| compound | symmetry | functional | result |
|---|---|---|---|
| InNHF | P21 | an optimally tuned hybrid (PBE-based, with a spin-orbit correction) | calculated band gap indirectness (E$_{dir}$ − E$_{g}$) from the optimally tuned hybrid 0.00 eV |
| Tl12Ti5O16 | I-43m | r2SCAN meta-GGA | cell volume per atom 20.8 A^3/atom |